When the band of the rock of CH3 bonded to C (mixed with the twist of CH2 bonded to C and two Ru; the 4th highest in wavenumber of 4 such; one mode per cell) at the reacting site after the step ZnEt2 → ZnEt* + Et* on Ru(0001), with a quarter layer of O in hcp hollows (2×2) (1.0 nm² cell) is calculated with r²SCAN+rVV10 (remark: the product may have lower forms), the proportion of the band due to the named motion is 56 %. We ran r²SCAN+rVV10 on the band of the rock of CH3 bonded to three Mo (mixed with the Mo-C stretch of CH3 bonded to three Mo; the lower in wavenumber of 2 such; one mode per cell) at the reacting site after the step InMe3 → InMe2* + Me* on clean Mo(110) surface (1.1 nm² supercell) (remark: the product may have lower forms) and found that its proportion of the band due to the named motion is 74 %. When the band of the rock of CH2 bonded to C and Si (mixed with the rock of CH2 bonded to two C; the lower in wavenumber of 2 such; one mode per cell) at the reacting site after the step O-H* + Si(nPr)Cl3 → O-Si(nPr)Cl2* + HCl on hydroxylated m-HfO$_2$(-111) with 2.3 terminal and 2.3 bridging OH groups per nm² (1.3 nm² supercell) is calculated with r²SCAN+rVV10 (remark: the product may have lower forms), the proportion of the band due to the named motion is 43 %. We ran r²SCAN+rVV10 on the band of the torsion of OH bonded to Si (mixed with the bend of SeH bonded to Hf; one mode per cell) at the reacting site after the step O-HfCl3* + H2Se → O-HfCl2(SeH)* + HCl (earlier: HfCl4 binds at O-H and loses Cl as HCl) on α-cristobalite SiO2(101) with 4.9 single silanols per nm² (1.6 nm² cell) (remark: the product may have lower forms; less sure, as it couples to atoms that were held) and found that its proportion of the band due to the named motion is 72 %. We ran r²SCAN+rVV10 on the band of the bend of OH bonded to Ga and Hf (the higher in wavenumber of 2 such; one mode per cell) at the reacting site after the step O-HfCl3* + H2O → O-HfCl2(OH)* + HCl (earlier: HfCl4 binds at O-H and loses Cl as HCl) on a-InGaZnO$_4$ (6.9 OH/nm²) (1.2 nm² supercell) (remark: one small patch, and a learned potential made the glass; other bonds also changed, which the equation doesn't show; the product may have lower forms) and found that its proportion of the band due to the named motion is 75 %. We ran r²SCAN+rVV10 on the band of the symmetric Hf-N stretch of NH2 bonded to Hf (one mode per cell) at the reacting site after the step N-Hf(NH2)(NEtMe)2* + NH3 → N-Hf(NH2)2(NEtMe)* + HNEtMe (earlier: Hf(NEtMe)4 binds at N-H and loses NEtMe as HNEtMe, then NH3 replaces the grafted group's NEtMe with NH2, releasing HNEtMe) on β-Si3N4(0001) with 6.0 NH2 and 6.0 NH per nm² (1.5 nm² cell) (remark: the product may have lower forms; less sure, as it couples to atoms that were held) and found that its proportion of the band due to the named motion is 79 %. We ran r²SCAN+rVV10 on the band of the Hf-Cl stretch of Cl bonded to Hf (one mode per cell) at the reacting site before the step O-H* + O-HfCl3* → (O)2HfCl2* + HCl (earlier: HfCl4 binds at O-H and loses Cl as HCl) on hydroxylated m-ZrO$_2$(-111) (4.5 μ-OH per nm²) (1.3 nm² supercell) (remark: less sure, as it couples to atoms that were held) and found that its proportion of the band due to the named motion is 60 %. When the band of the symmetric Si-Cl stretch of Cl bonded to Si (mixed with the Si-Si stretch of Si bonded to three Cl and Si; motion of the slab's own bonds; one mode per cell) at the reacting site after the step SiCl2(g) + Cl* → SiCl3* (at a surface Si atom) on Si(001)-(2×1) surface covered with adsorbed chlorine (2.4 nm² supercell) is calculated with r²SCAN+rVV10 (remark: the product may have lower forms; less sure, as it couples to atoms that were held), the proportion of the band due to the named motion is 48 %. We ran r²SCAN+rVV10 on the band of the rock of CH3 bonded to Si (mixed with the bend of OH bonded to two Al; the highest in wavenumber of 3 such; 3 modes per cell) at the reacting site before the step O-SiMe3* + ZnEt2 → O-ZnEt* + SiMe3Et (earlier: SiMe3(NMe2) binds at O-H and loses NMe2 as HNMe2) on hydroxylated α-Al2O3(0001), with 15.3 bridging OH per nm² (1.4 nm² cell) and found that its proportion of the band due to the named motion is 51 %. We ran r²SCAN+rVV10 on the band of the bend of CH bonded to two C and Pt (mixed with the rock of CH3 bonded to Pt; the 6th highest in wavenumber of 6 such; 3 modes per cell) at the reacting site after the step Pt(MeCp)Me3 → C9H15Pt* + H* (Pt(MeCp)Me3 dissociates at a C-H bond of the ring's methyl) on Ir(111) with a (2×2) O adlayer at quarter-monolayer coverage in fcc hollows (1.0 nm² supercell) (remark: the product may have lower forms) and found that its proportion of the band due to the named motion is 65 %.